compound	space group	functional	remark	result
LiCuHgI$_4$	P222	PBE+D3(BJ)	-	hole effective mass (harmonic mean over directions) 0.653 m0; G$_{VRH}$ 7.24 GPa; VRH Young's modulus 19.34 GPa; maximum phonon frequency at Γ (simulation cell) 331.6 cm-1; excess enthalpy over a mechanical mixture of P-42m Cu$_2$HgI$_4$ and P-42m Li$_2$HgI$_4$ 3.337 meV/atom; ν$_{VRH}$ 0.336
NaBiSSe	R3m	PBE+D3(BJ)	doubtful	hole effective mass (harmonic mean over directions) 0.774 m0
Cs2SnCl6	I4/mmm	PBEsol	doubtful	hole effective mass (harmonic mean over directions) 1.709 m0
WSSe	R3m	LDA	-	hole effective mass (harmonic mean over directions) 0.708 m0